Computed values

gas-phase dissociative electron attachment e⁻ + InMe2(hfac) → InMe2 + hfac⁻, hfac: hexafluoroacetylacetonato by B2GP-PLYP-D3(BJ)//ωB97X-D3(BJ) (remark: not checked against measurements) -> thermodynamic threshold (T = 0 K) 0.47 eV
TiN(100) slab, initially bare, with O surface coverage of 5.6 atoms per square nanometre, surface area of 0.71 nm² per cell by r²SCAN+rVV10 (remark: a rebuilt layer, which a real surface needn't reach) -> mean atoms-in-molecules (AIM) charge by Bader partitioning for added O with Ti coordination number 2 -1.13 e, d_O-Ti (avg.), added O bound to 2 Ti 1.811 Å
β-Si3N4 (space group P63/m), substitutional Sb impurity at the N site (Sb_N), nitrogen site having 3 silicon neighbours, mean distance 1.74 Å, excess of spin-up over spin-down worth 0 μB at charge 0 and 1 μB at charge -1 by r²SCAN (remark: it has rearranged away from the named sites; one charge is never the lowest (negative U); the carrier changes its orbital on the way; from an extrapolated curve; such barriers missed their lab check, and real ones can be far lower) -> classical electron capture barrier at charge 0 from the configuration coordinate diagram 0.09 eV, classical hole capture barrier at charge -1 from the configuration coordinate diagram 1.67 eV
amorphous HfO2 surface at a coverage of 6.7 OH per nm², C atom (in CO2; bonded to 2 O, and to O of the surface) of reacted CO2 (turned into CHO3 (with OH from the slab, on Hf)), adsorption density 0.84 nm⁻² by r²SCAN ΔSCF on r²SCAN+rVV10 geometries (remark: its lab check passed, but had no case like this; one small patch, and a learned potential made the glass; other products may be lower; less sure, as electrons probably drifted into a level that the hole pulls down) -> C 1s binding energy (referenced to the vacuum level of the adsorbate-free surface, calibrated to one measured line) 294.15 eV
dissociation of TiI4* into TiI3* and I* on the Si-terminated C54 TiSi2(111) surface precovered with 17.6 Ti atoms/nm², in-plane cell area 1.36 nm² by rev-vdW-DF2 (remark: this method missed its lab check on clean surfaces' barriers; an adsorbed state may be short-lived; it may split as it lands) -> forward activation barrier from the adsorbed reactant 0.16 eV
Sr-site-substituted SrTiO3 in the perovskite structure (3 Ba per 4 f.u.), lowest arrangement found, (111) film at -2% biaxial strain, space group Pm, pseudocubic axes a ≤ b ≤ c by LDA (remark: the same calculation in r2SCAN+rVV10 missed its lab check; functionals disagree on how polar it is; for one orientation of the dopants; the cell is polar, so this may be a frozen ferroelectric's response; r2SCAN+rVV10 missed a lab check of how strain shifts anatase's soft mode; omits the quantum motion that keeps real SrTiO3 non-polar) -> a-axis soft-mode frequency 80 cm⁻¹, frequency of the soft mode polarized along b 80 cm⁻¹, soft-mode frequency (E ∥ c) 80 cm⁻¹, soft-mode fraction of the ionic dielectric constant along a 0.26, proportion of the ionic dielectric response along b arising from the soft phonon 0.32, fraction of the c-axis ionic permittivity due to the soft mode 0.32
bare RuAl(110), surface Al atom (bonded to 6 Ru and 3 Al, and to 2 C of the adsorbate; 0.1 Å below the adsorbate-free surface's top heavy atom) beside intact adsorbed (benzene)(1,3-cyclohexadiene)ruthenium, coverage 1.00 per nm² by r²SCAN ΔSCF on r²SCAN+rVV10 geometries (remark: its lab check passed, but had no case like this; partly dissociated, with a bond stretched by over 18%; at best metastable, as a reacted form is lower) -> Al 2p3/2 relative binding energy (substrate line set to zero) 0.52 eV, Al 2p3/2 core-level shift excluding final-state screening, relative to the same line of the substrate 0.63 eV, Al 2p3/2 XPS shift due to final-state effects, measured from the substrate's own peak -0.11 eV
0.25 ML O(hcp)/Ru(0001)-(2×2), N atom (bonded to H, C and N) of intact adsorbed benzotriazole, adsorption density 0.99 nm⁻² by r²SCAN ΔSCF on r²SCAN+rVV10 geometries (remark: its lab check passed, but had no case like this) -> binding energy of the N 1s photoemission line (zero at the Fermi level, calibrated using one measured line) 400.51 eV